Computed values

* CaIrPtSi2 (space group P4/nmm), neutral Pt-on-Ir antisite, 30-atom cell, from the pure elements: r²SCAN+D3(BJ)+SOC (remark: doubtful: it includes the strain energy of another functional's geometry) E_f -0.06 eV
* Zn4SSeTe2 (space group R3m), Hg substituting for Zn (next to 3 S and 1 Te), 1 in 16: DFT-LDA (remark: doubtful: it includes the strain energy of another functional's geometry) energy of substitution 0.73 eV
* Ba6NO3F2 (010) surface (space group C2/m), 5.9 Å film: GGA-PBEsol average DOS within approximately ±0.2 eV of the Fermi level 0.369 states/eV per atom
* Ni8SnAs2 (space group P-1): MS-PBEl average DOS within approximately ±0.4 eV of the Fermi level 0.720 states/eV per atom